Compound & Symmetry & Method & Cell volume per atom [Å³/atom] \\
\hline
Li$_{2}$CdSnTe$_{3}$Se & Cm, #8 & HSE06 hybrid DFT & 31.0 \\
Ba2ZrSnO6 & Fm-3m & DFT (PBEsol) & 14.3 \\